r2SCAN+U gives BaMnO8S2 (R-3, rhombohedral) an effective mass of electrons in the (001) plane of 0.65 m_e and an electron effective mass along [001] of 0.69 m_e. r2SCAN+rVV10 gives C20H17GeN (P-1) a CB effective mass me* at 3° from the a* direction of 1.4 m_e, a me* at 13° from c of 3.3 m_e and an electron effective mass m* along a direction tilted 14° from the reciprocal axis b* of 7.0 m_e. r²SCAN predicts that Bi9O26Si6 (P1, triclinic) has a me* at 3° from c of 2.4 m_e, an electron effective mass m* along a direction tilted 7° from the reciprocal axis b* of 18 m_e and an electron effective mass at 6° from the a axis of 19 m_e. r²SCAN gives AcBiF8Na2 (Pmmm, orthorhombic) a conduction-band effective mass along a of 0.62 m_e, an electron effective mass along [010] of 0.97 m_e and an electron effective mass along [001] of 2.5 m_e. r2SCAN+rVV10 gives CdCsLuTe3 (Cmcm, orthorhombic) a conduction-band effective mass along a of 0.19 m_e, an electron effective mass along [001] of 1.0 m_e and an electron effective mass along [010] of 4.0 m_e. r²SCAN gives F8K2NpSr (Pmmm, orthorhombic) a conduction-band effective mass along a of 28 m_e. r²SCAN gives osarsite (OsAsS) (P21/c) an electron effective mass at 4° from the a axis of 0.82 m_e, an electron effective mass along [010] of 1.7 m_e and an electron effective mass at 4° from the normal to the ab plane of 2.3 m_e. r²SCAN predicts that VCrAl (I4mm) has an effective mass of electrons in the (001) plane of 0.81 m_e and an electron effective mass along [001] of 0.51 m_e. r²SCAN gives AlLaO6Te (P-31c, trigonal) an effective mass of electrons in the (001) plane of 0.64 m_e and an electron effective mass along [001] of 1.2 m_e. r2SCAN+U predicts that Cl9Cs3Li2U (P-3m1, trigonal) has an effective mass of electrons in the (001) plane of 9.7 m_e and an electron effective mass along [001] of 46 m_e. r2SCAN+rVV10 gives GeRbSbTe3 (P21/m, monoclinic) an electron effective mass along [010] of 0.12 m_e, an electron effective mass at 3° from the a axis of 0.68 m_e and an electron effective mass at 3° from the normal to the ab plane of 3.9 m_e. r2SCAN+rVV10 gives C10H6N2O2 (P-1, triclinic) a CB effective mass me* at 22° from the a* direction of 1.1 m_e, an electron effective mass m* along a direction tilted 18° from the reciprocal axis b* of 3.8 m_e and a me* at 17° from c of 20 m_e.